PbMg2S2Se (space group Cmc21) by DFT-PBEsol (remark: without LO-TO splitting) -> highest optical phonon frequency at Γ 360 cm⁻¹
LaCoNiP2 (space group I-4m2) by DFT (r2SCAN) -> lattice constant a 3.807 Å, density 6.557 g/cm3, mean nearest-neighbour (NN) spacing 2.416 Å, shortest La–X distance (X in the first shell) 3.137 Å, first-shell La bond distance (max.) 3.371 Å
CsAuCuTe2 (space group Cmme) by MACE-MPA-0 (machine-learned potential) -> G_Hill 7.08 GPa, modulus of elasticity (Hill average) 18.20 GPa, VRH Poisson's ratio 0.285, polycrystalline P-wave velocity 1.963 km s⁻¹, v_t (polycrystal) 1.076 km s⁻¹, θ_D from elastic constants 108.9 K
CuAuMnGeSe4 (space group I-4) by PET-OMat-S (machine-learned potential) -> bulk modulus B 56 GPa
Ag2ZrF6 (space group P-31m) by hybrid DFT (HSE06) -> electron effective mass m* 0.65 mₑ
ScInAl2N4 (space group C2/m) by WC (remark: doubtful: it includes the strain energy of another functional's geometry) -> enthalpy of formation -1.0 eV per atom
Ge2TiF8 (space group C2/m) by rVV10 (remark: without LO-TO splitting) -> highest optical phonon frequency at Γ 576 cm⁻¹
SrPbHf2O6 (space group Imm2), -1% uniaxial strain along [001] by HLE17 -> calculated energy band gap 4.1 eV
Sc2HfN2 (space group R-3m) by rVV10 -> enthalpy of formation -1.5 eV per atom
VCu3 (space group Pm-3m) by rSCAN -> magnetization M 0.8 μ_B/atom
TiNiGe (space group P4/nmm) by DFT-PBEsol -> C33 320.1 GPa, C44 72.58 GPa, intraband plasma frequency ω_p (isotropic average) 2.046 eV, ω_p (basal plane) 2.071 eV, c-axis unscreened plasma energy 1.995 eV, ρ_0λ averaged over transport directions 28.32 10⁻¹⁶ Ω m²
sodium hexafluorotantalate (NaTaF6) (space group Fm-3m) by MS2 (remark: doubtful) -> electron effective mass m* 7.81 mₑ